Computed values

With DD-RSH-CAM with spin-orbit coupling, we obtain for monoclinic BaBS<sub>3</sub> (space group P2<sub>1</sub>/c) a computed excess of the smallest direct bandgap over the fundamental bandgap at the DD-RSH-CAM level of 0.11 eV. With DD-RSH-CAM with spin-orbit coupling, we obtain for NaGaTe2 (space group I4/mcm, tetragonal) a computed excess of the smallest direct bandgap over the fundamental bandgap at the DD-RSH-CAM level of 0.25 eV. Calculations on tetragonal In<sub>2</sub>TeS<sub>4</sub> (space group I4/m) with DD-RSH-CAM with spin-orbit coupling yield a computed excess of the smallest direct bandgap over the fundamental bandgap at the DD-RSH-CAM level of 0.33 eV. Calculations on H-LaBO3 (space group P21/m) with DD-RSH-CAM with spin-orbit coupling yield a computed excess of the smallest direct bandgap over the fundamental bandgap at the DD-RSH-CAM level of 0.33 eV. With DD-RSH-CAM with spin-orbit coupling, we obtain for Cu2SiS3 (space group Cmc21) a computed excess of the smallest direct bandgap over the fundamental bandgap at the DD-RSH-CAM level of 0.26 eV. With DD-RSH-CAM with spin-orbit coupling, we obtain for orthorhombic K<sub>2</sub>TeS<sub>2</sub> (space group Cmc2<sub>1</sub>) a computed excess of the smallest direct bandgap over the fundamental bandgap at the DD-RSH-CAM level of 0.11 eV. With DD-RSH-CAM with spin-orbit coupling, we obtain for wurtsalt ZnZrN<sub>2</sub> (space group P3m1) a computed excess of the smallest direct bandgap over the fundamental bandgap at the DD-RSH-CAM level of 0.64 eV. With DD-RSH-CAM with spin-orbit coupling, we obtain for monoclinic SrBiO<sub>3</sub> a computed excess of the smallest direct bandgap over the fundamental bandgap at the DD-RSH-CAM level of 0.92 eV. With DD-RSH-CAM with spin-orbit coupling, we obtain for y-Y<sub>2</sub>Si<sub>2</sub>O<sub>7</sub> a computed excess of the smallest direct bandgap over the fundamental bandgap at the DD-RSH-CAM level of 0.11 eV. Calculations on monoclinic CaY<sub>2</sub>Se<sub>2</sub>S<sub>2</sub> (space group P2/m) with DD-RSH-CAM with spin-orbit coupling yield a computed excess of the smallest direct bandgap over the fundamental bandgap at the DD-RSH-CAM level of 0.00 eV. With DD-RSH-CAM with spin-orbit coupling, we obtain for orthorhombic BaLaCuTe<sub>3</sub> (space group Cmcm) a computed excess of the smallest direct bandgap over the fundamental bandgap at the DD-RSH-CAM level of 0.36 eV. Calculations on Ga4GeSb2Te (space group I-42m) with DD-RSH-CAM with spin-orbit coupling yield a computed excess of the smallest direct bandgap over the fundamental bandgap at the DD-RSH-CAM level of 0.03 eV. Calculations on hexagonal YTa<sub>7</sub>O<sub>19</sub> (space group P-6c2) with DD-RSH-CAM with spin-orbit coupling yield a computed excess of the smallest direct bandgap over the fundamental bandgap at the DD-RSH-CAM level of 0.08 eV. Calculations on monoclinic KH<sub>2</sub>PO<sub>3</sub>S (space group Cm) with DD-RSH-CAM yield a computed excess of the smallest direct bandgap over the fundamental bandgap at the DD-RSH-CAM level of 0.05 eV. Calculations on triclinic YMoN<sub>2</sub> (space group P-1) with DD-RSH-CAM with spin-orbit coupling yield a computed excess of the smallest direct bandgap over the fundamental bandgap at the DD-RSH-CAM level of 0.27 eV. With DD-RSH-CAM with spin-orbit coupling, we obtain for trigonal Sr<sub>3</sub>Al<sub>3</sub>Ge<sub>2</sub>SbO<sub>14</sub> (space group P321) a computed excess of the smallest direct bandgap over the fundamental bandgap at the DD-RSH-CAM level of 0.08 eV. With DD-RSH-CAM with spin-orbit coupling, we obtain for ZnCN2 (space group I-4m2) a computed excess of the smallest direct bandgap over the fundamental bandgap at the DD-RSH-CAM level of 0.64 eV. With DD-RSH-CAM with spin-orbit coupling, we obtain for triclinic PtSi<sub>3</sub>P<sub>2</sub> (space group P1) a computed excess of the smallest direct bandgap over the fundamental bandgap at the DD-RSH-CAM level of 0.67 eV. Calculations on monoclinic LaGaTe<sub>2</sub> (space group P2<sub>1</sub>/m) with DD-RSH-CAM with spin-orbit coupling yield a computed excess of the smallest direct bandgap over the fundamental bandgap at the DD-RSH-CAM level of 0.07 eV. Calculations on orthorhombic Rb<sub>2</sub>Sn<sub>3</sub>O<sub>7</sub> (space group Pnma) with DD-RSH-CAM with spin-orbit coupling yield a computed excess of the smallest direct bandgap over the fundamental bandgap at the DD-RSH-CAM level of 0.00 eV. With DD-RSH-CAM, we obtain for beta-B2O3 (space group Cmc21) a computed excess of the smallest direct bandgap over the fundamental bandgap at the DD-RSH-CAM level of 0.19 eV. With DD-RSH-CAM with spin-orbit coupling, we obtain for monoclinic Cu<sub>2</sub>GeSeS<sub>2</sub> (space group Cc) a computed excess of the smallest direct bandgap over the fundamental bandgap at the DD-RSH-CAM level of 0.00 eV. With DD-RSH-CAM with spin-orbit coupling, we obtain for rhombohedral LaRhF<sub>6</sub> (space group R-3) a computed excess of the smallest direct bandgap over the fundamental bandgap at the DD-RSH-CAM level of 0.08 eV. With DD-RSH-CAM with spin-orbit coupling, we obtain for orthorhombic BaZnOSe (space group Cmcm) a computed excess of the smallest direct bandgap over the fundamental bandgap at the DD-RSH-CAM level of 0.05 eV.